DFT results

crystal & case & functional & remark & result \\
\hline
F-terminated Si(100)-(2×1) (one F per dimer atom) & one impact of a neutral 50 eV Ar atom, incident at 75° from the normal, on a line that passes 0.63 Å from F 1.5 Å above the top and 1.83 Å from F 1.5 Å above the top, slab at 0 K & r²SCAN molecular dynamics & an atom too slow to escape was removed all the same; one trajectory, not a mean & kinetic energy of the atoms remaining in or on the target in the last MD frame (572 fs) 4.65 eV; increase in potential energy at the end of the 572 fs run 12.79 eV; energy extracted by the damping forces emulating the rest of the solid over the whole 572 fs run 9.04 eV \\
clean TiN(100) & one impact of a neutral 50 eV Ar atom, normal incidence, aimed 0.1 Å from the highest atom (N), path passing 0.10 Å from N at the top and 0.10 Å from Ti 2.2 Å below the top, slab at 0 K & r²SCAN molecular dynamics & one trajectory, not a mean & kinetic energy of the atoms remaining in or on the target in the last MD frame (531 fs) 8.94 eV; increase in potential energy at the end of the 531 fs run 9.19 eV; energy extracted by the damping forces emulating the rest of the solid over the whole 531 fs run 24.80 eV \\
bare Ge(100), with buckled dimers (p(2×2)) & one impact of a neutral 50 eV Ar atom, incident along the normal, aimed at a point 0.1 Å from the highest Ge atom, on a line that passes 0.10 Å from Ge at the top and 1.87 Å from Ge 1.6 Å below the top, slab at 0 K & r²SCAN molecular dynamics & the slab is thin for this impact; one trajectory, not a mean & kinetic energy of the atoms remaining in or on the target in the last MD frame (440 fs) 3.90 eV; increase in potential energy at the end of the 440 fs run 13.16 eV; energy extracted by the damping forces emulating the rest of the solid over the whole 440 fs run 20.19 eV \\
initially bare monoclinic HfO2(-111), after adding 10.7 HF per nm² & one impact of a neutral 50 eV Ar atom, incident along the normal, on a line that passes 1.26 Å from H 0.3 Å below the top and 1.79 Å from F 0.2 Å below the top, slab at 0 K & r²SCAN molecular dynamics & the total energy wasn't well conserved; one trajectory, not a mean & kinetic energy of the atoms remaining in or on the target in the last MD frame (294 fs) 11.89 eV; increase in potential energy at the end of the 294 fs run 16.58 eV; energy extracted by the damping forces emulating the rest of the solid over the whole 294 fs run 9.74 eV \\